formula & space group & method & modulus of rigidity [GPa] & Young's modulus E [GPa] & experimental value \\
\hline
Ti$_{3}$PtN & Pm-3m & r2SCAN & 113 & 289 & - \\
ZnReN$_{3}$ & R3c & r2SCAN & 31 & 89 & - \\
BiInS$_{2}$ & Cmcm & r2SCAN+rVV10 & 18 & 49 & - \\
calcite-type FeBO3 & R-3c & r2SCAN+U & 104 & 264 & shear modulus = 115.1 GPa (trigonal, 298 K, Hill average from measured single-crystal stiffnesses, Brillouin scattering) \\
Zn$_{2}$Si$_{5}$O$_{12}$ & P2$_{1}$2$_{1}$2$_{1}$ & r2SCAN & 38 & 86 & - \\
MgNiO2 & I41/amd & r2SCAN+U & 122 & 302 & - \\
Ca$_{5}$Zr$_{3}$Nb$_{2}$C$_{4}$O$_{6}$ & R-3m & r2SCAN & 117 & 287 & - \\
Ba$_{2}$La$_{4}$Mg$_{3}$HfTa$_{2}$O$_{18}$ & P2$_{1}$/c & r2SCAN & 81 & 206 & - \\
Ca$_{2}$InGa$_{2}$GeSi$_{2}$O$_{12}$F & P2$_{1}$/m & r2SCAN & 54 & 141 & - \\
Tc2Os3C & P63/mmc & r2SCAN & 164 & 430 & - \\
SrW4C4 & I4/m & r2SCAN & 86 & 227 & - \\
layered perovskite BaLa$_{2}$In$_{2}$O$_{7}$ & - & r2SCAN & 56 & 148 & - \\